Computed values

Formula; Space group; Case; Theory; Remark; Surface energy γ [J/m2]
(40-41) Ag3Au5S4 surface; #166; -; r2SCAN meta-GGA; -; 0.45
(021) Ca3Pd surface; #62; -; r2SCAN meta-GGA; -; 0.61
(010) Mg2HgCdS4 surface; #31; -; r2SCAN meta-GGA; -; 0.36
(110) C14H24 surface; #12; -; r²SCAN+rVV10; -; 0.09
(20-3) Sb4Si3O12 surface; #5; -; r2SCAN meta-GGA; -; 0.75
GaSbO4; I41md; (110) surface; r2SCAN meta-GGA; -; 1.34
(10-11) Pb6TeO12 surface; #146; -; r2SCAN meta-GGA; perhaps lowered by a distortion; 0.52
(101) Ta3B2 surface; #127; -; r2SCAN meta-GGA; -; 3.70
Cs3(P2O2F10)(PF6); #2; (2-10) surface; r²SCAN+rVV10; -; 0.23
(310) NaCd4O4 surface; #87; -; DFT (PBEsol); -; 0.52
(210) Ga4BiSb3 surface; #31; -; r2SCAN meta-GGA; -; 0.43
Sc2Hf3Si3C; P63/mcm; (10-10) surface; r2SCAN meta-GGA; -; 1.78